[PET-OMat-S (machine-learned potential)] CoCuAs4(110) (P-1, No. 2), 8.7 Å film: surface energy = 0.4 J/m²
[DFT (PBEsol)] Heusler TiCo2Sn(110) (Fm-3m, No. 225), 8.5 Å film: mean distance to the nearest neighbour = 2.445 Å, distance between the film's outermost nuclei = 6.864 Å, shortest distance between two atoms = 2.353 Å
[DFT (PBEsol)] NiSi2(100) (I4/mcm, No. 140), 8.2 Å film: work function = 4.9 eV [measured: NiSi2 (Fm-3m): work function 5.03 eV]
[PBE+D3] stishovite (SiO2) (P42/mnm, No. 136), (110) surface plane, 12.0 Å film (remark: doubtful: it includes the strain energy of another functional's geometry): surface energy = 1.6 J/m² [measured: SiO2 (amorphous): mean surface energy 0.26 J/m² (296 K, total surface energy, anhydrous, heat of solution)]
[DFT (PBEsol)] RuNiSi2 (P21, No. 4) (remark: without LO-TO splitting): highest zone-center phonon frequency = 440 cm⁻¹
[hybrid DFT (HSE06)] SnSi5 (Imm2), (010) surface, 17.8 Å film, hydrogen-capped: electron affinity = 3.5 eV
[PET-OMat-S (machine-learned potential)] Sr3CdF8 (Pm-3m, No. 221), substitutional Ca on the Cd site, 1 in 4: substitution energy = -5.3 eV
[DFT (PBE)] Mg4Se3S (Pm-3m, No. 221): density = 3.772 g/cm³, mean distance to the nearest neighbour = 2.721 Å, lattice constant a = 5.443 Å, mean distance from S to its 6 nearest neighbours = 2.721 Å, mean distance from Se to its 6 nearest neighbours = 2.721 Å
[DFT (LDA)] AlIn2GaTeSe3 (Cm, No. 8) (remark: doubtful: it includes the strain energy of another functional's geometry): energy of mixing from In3GaTeSe3 and Al3GaTeSe3 in the Cm structure = 10.35 meV/atom
[HSEsol] Al3PAs2(11-20) (P3m1, No. 156), 6.0 Å film: calculated smallest direct gap = 1.118 eV
[PBE+D3(BJ)] WSnS2Se2 (P3m1), V substituting for W, 1 in 4: lattice constant a = 3.434 Å, lattice constant c = 12.08 Å, mean distance from the doped site to its 6 nearest neighbours = 2.480 Å, change in volume per atom = -1.366 %
[PBE+D3(BJ)] In4Te2SeS (Pm, No. 6): density = 5.427 g/cm³, mean distance to the nearest neighbour = 2.669 Å, lattice constant a = 7.124 Å, lattice constant b = 4.157 Å, lattice constant c = 8.949 Å, β of the conventional cell = 107.6 °